Crystal; Symmetry; System; Method; Remark; Result
L21 ScAu2In; -; (1 1 0) slab, film 4.7 angstroms in thickness; GGA-PBEsol; -; DOS within ~0.2 eV of EF 0.670 states/eV per atom
tetragonal ordered W0.5Mo0.5Si2; I4_1/amd; (0 0 1) slab, film 11.7 angstroms in thickness; GGA-PBE; -; DOS within ~0.2 eV of EF 0.384 states/eV per atom
dhcp Al; P63/mmc; (0001) surface, 4.7 Å film; LDA; doubtful; DOS within ~0.2 eV of EF 0.470 states/eV per atom
hcp Ag; -; (0001) slab, film 12.0 angstroms in thickness; r²SCAN; -; DOS within ~0.2 eV of EF 0.282 states/eV per atom
tetragonal Ni3Fe; I4/mmm; (1 0 0) slab, film 3.5 angstroms in thickness; PW91; -; "DOS within ~0.2 eV of EF 1.169 states/eV per atom; spin polarization near the Fermi level -67.32 %; largest local magnetic moment (spin contribution) 3.030 μ_B"
bcc Cr; -; (0 0 1) slab, film 12.7 angstroms in thickness; r²SCAN; doubtful; "DOS within ~0.2 eV of EF 0.305 states/eV per atom; spin polarization near the Fermi level 32.12 %; largest local magnetic moment (spin contribution) 3.055 μ_B"
ZrTiSi4; F222; (110) surface, 4.3 Å film; LDA; doubtful; DOS within ~0.2 eV of EF 0.439 states/eV per atom
orthorhombic RhWO2S2; Cmmm; (0 1 0) slab, film 8.0 angstroms in thickness; GGA-PBEsol; -; DOS within ~0.2 eV of EF 0.623 states/eV per atom
orthorhombic TaNbAsP; Imm2; -; GGA-PBEsol; -; DOS within ~0.2 eV of EF 0.144 states/eV per atom
AlAs; -; film with its surfaces parallel to the (001) planes, t ≈ 8 Å, outermost Al atoms replaced with Sb; r²SCAN; -; DOS within ~0.2 eV of EF 0.428 states/eV per atom
cubic VNiSi; F-43m; (1 1 0) slab, film 9.6 angstroms in thickness; GGA-PBE; doubtful; DOS within ~0.2 eV of EF 0.715 states/eV per atom
ordered Sn0.5Ge0.25Si0.25; -; film with its surfaces parallel to the (010) planes, around 8 Å in thickness, indices relative to the ordered structure's axes; r²SCAN; doubtful; DOS within ~0.2 eV of EF 0.447 states/eV per atom
monoclinic Ni3In2Bi2; C2/m; (1 1 0) slab, film 8.0 angstroms in thickness; GGA-PBE; -; DOS within ~0.2 eV of EF 0.630 states/eV per atom
trigonal NiAuSn2; P-3m1; -; r²SCAN; -; "DOS within ~0.2 eV of EF 0.457 states/eV per atom; Fermi-surface average of vF 7.361 10⁵ m/s"
Sr2CuO3; Immm; (001) surface, 18.8 Å film; PBEsol+D3(BJ); doubtful; DOS within ~0.2 eV of EF 0.114 states/eV per atom
rhombohedral PdAu; R-3m; -; LDA; doubtful; DOS within ~0.2 eV of EF 0.641 states/eV per atom
eta-AuSn4; Ccce; -; optB88-vdW; -; DOS within ~0.2 eV of EF 0.440 states/eV per atom
rhombohedral Zr2NC; R-3m; (11-20) slab, film 4.9 angstroms in thickness; GGA-PBEsol; -; DOS within ~0.2 eV of EF 0.411 states/eV per atom
hexagonal TaSe2; P6_3/mmc; -; rVV10; -; DOS within ~0.2 eV of EF 0.830 states/eV per atom
orthorhombic YAlSi; Cmcm; (1 0 0) slab, film 6.0 angstroms in thickness; GGA-PBE; -; DOS within ~0.2 eV of EF 0.473 states/eV per atom
cubic MnNi2Al; Fm-3m; (1 1 0) slab, film 6.1 angstroms in thickness; GGA-PBEsol; -; "DOS within ~0.2 eV of EF 0.626 states/eV per atom; spin polarization near the Fermi level -21.69 %; largest local magnetic moment (spin contribution) 3.556 μ_B"
PdTe2; -; film with its surfaces parallel to the (10-10) planes, with a thickness of about 10 Å; LDA; doubtful; DOS within ~0.2 eV of EF 0.290 states/eV per atom
tetragonal TaTiRu2; P4/mmm; (1 1 0) slab, film 4.3 angstroms in thickness; PW91; doubtful; DOS within ~0.2 eV of EF 0.800 states/eV per atom
orthorhombic ordered NiSi0.5Ge0.5; Pmc2_1; (0 1 0) slab, film 17.0 angstroms in thickness; r²SCAN; -; DOS within ~0.2 eV of EF 0.403 states/eV per atom